Calculated properties

compound	symmetry	method	result
Y3Mn4ZnAl	C2/m	r²SCAN+rVV10	enthalpy of formation -0.22 eV atom⁻¹
NaBS2O8	I-4	DD-RSH-CAM	calculated DD-RSH-CAM Eg(min. direct) − Eg(fundamental) 0.16 eV